{"formula": "decomposition of surface-bound CH₃F to surface-bound CH₃ and fluorine adatom on Mo(321)", "xc": "optB88-vdW//rev-vdW-DF2", "remark": "not checked against measurements", "energy of reaction with all species adsorbed separately [eV]": -2.88}
{"formula": "decomposition of surface-bound CH₃CH to surface-bound CH₂CH and hydrogen adatom on Ru(0001)", "xc": "RPBE//rev-vdW-DF2", "remark": "not checked against measurements", "energy of reaction with all species adsorbed separately [eV]": -0.11}
{"formula": "OH-terminated amorphous SiO₂ (4.1 OH nm⁻²)", "case": "reaction [C2H3O2]* + Ru(PhEt)(Et-chd) → [C2H3O2]Ru(PhEt)* + Et-chd (Ru(PhEt)(Et-chd) = (1-ethyl-1,4-cyclohexadiene)(ethylbenzene)ruthenium) at a full inhibitor layer of acetic acid (bound by AcOH + OH* → C2H3O2* + H2O; 3.4 per nm²), less one molecule per cell,, 1.45 nm² surface unit cell", "xc": "rev-vdW-DF2//r²SCAN+rVV10", "remark": "not checked against measurements; one patch of a glass that a learned potential made; the slab has a lower form", "reaction energy between isolated reactants and isolated products [eV]": 2.25}
{"formula": "bare W(110) surface", "case": "reaction HfCl4 → HfCl3* + Cl* at a full inhibitor layer of trimethylamine (bound by NMe3 → C3H8N* + ½ H2; 3.4 per nm²), 1.48 nm² surface unit cell", "xc": "optB88-vdW//r²SCAN+rVV10", "remark": "not checked against measurements; the inhibitors move aside, over an unknown barrier", "energy of the adsorbed products relative to the separated reactants [eV]": -0.94}